## trigonal Al2As6BGa3 (space group P3m1), substitutional Ge impurity at the Al site (site 1 of 2), site fraction 1/6
PBEsol+D3 results
remark: doubtful: it includes the strain energy of another functional's geometry
ΔE_sub: 1.56 eV

## (100)-oriented orthorhombic NZnZr2 surface (space group Cmcm), 6.5 Å thick film
r²SCAN+SOC results
remark: doubtful: the cells may differ in a second way, such as a distortion that only some of them made, so their differences needn't come from the stated change
density of states within about 0.2 eV of the Fermi energy: 0.694 states/eV per atom

## monoclinic ordered LiSn0.5Ge0.5S2 (space group Cm), substitutional Ga impurity at the Sn site, site fraction 1/4
r2SCAN meta-GGA results
ΔE_sub: 0.73 eV

## orthorhombic PS3Tl (space group Immm)
HSE06 hybrid DFT results
calculated smallest direct gap: 2.844 eV

## monoclinic Pb8ScZr7 (space group Cm)
PET-OMAD-S (machine-learned potential) results
V/N: 24.0 Å³/atom

## L1₂-ordered AgPt3, substitutional Ta impurity at the Pt site, site fraction 1/24
MS-B86bl results
remark: doubtful: it includes the strain energy of another functional's geometry
ΔE_sub: -2.31 eV

## orthorhombic lithium hydrogen selenide (space group Ama2)
HSE06 hybrid DFT results
V/N: 18.4 Å³/atom

## monoclinic AsO3Sr (space group C2/m)
HSE06 hybrid DFT results
calculated band-gap energy: 1.53 eV